ordered inverse spinel MgGa2O4 in P4122
functional: r2SCAN
bulk modulus: 198 GPa
observed: MgGa2O4 (spinel, Fd-3m): bulk modulus 192 GPa (single crystal, 298 K, calculated from measured stiffnesses)

orthorhombic Rb2TiO3 in Cmce
functional: TASK
calculated excess of the least direct gap over the band gap in TASK: 0.01 eV

LaRuSi3 in I4mm
functional: Meep, on r²SCAN
wire-grid extinction ratio at 365 nm: 27.9 dB
wire-grid transmittance at 365 nm: 65 %

rhombohedral Bi6MoO12 in R-3
functional: r²SCANh
static dielectric constant: 76.4

hexagonal Zn2GaO2N in P63mc
functional: r2SCAN
electronic permittivity by r2SCAN: 4.68

orthorhombic BaLaCuTe3 in Pnma, (001) surface plane
functional: r²SCAN+rVV10
surface energy: 0.55 J/m²

tetragonal Mo2MnB2 in P4/mbm, (301) surface plane
functional: r2SCAN
surface energy: 3.24 J/m²

ErAgTe2 in P-421m, (102) surface
functional: r²SCAN+rVV10
surface energy: 0.60 J/m²

orthorhombic Sr3Sn5 in Cmcm
functional: r2SCAN
spread of the superconducting gap over the Fermi surface in r2SCAN: 25 %
coherence length without defects in r2SCAN: 400 nm
London penetration depth without defects in r2SCAN: 89 nm
product of λ and the phonons' mean square energy: 61.9 meV²
logarithmic mean energy of the phonons that couple in r2SCAN: 9.3 meV

BaCaGa4O8 in P-31m
functional: DD-r²SCANH with spin-orbit coupling
excess of the least direct gap over the band gap by DD-r2SCANH: 0.00 eV

α-Co2Si
functional: r2SCAN
bulk modulus: 235 GPa

Ni2GeO4 in Fd-3m
functional: Boltzmann equation in r²SCAN+U
remark: without scattering by spins
ratio of the best direction's lattice thermal conductivity to the worst's at 300 K by the Boltzmann equation in r2SCAN+U: 1.00
lattice thermal conductivity in its worst direction at 300 K by the Boltzmann equation in r2SCAN+U: 37.13 W/(m K)
mean lattice thermal conductivity at 300 K by the Boltzmann equation in r2SCAN+U: 37.13 W/(m K)
mean lattice thermal conductivity in r2SCAN+U at 300 K in grains of 20 nm: 7.85 W/(m K)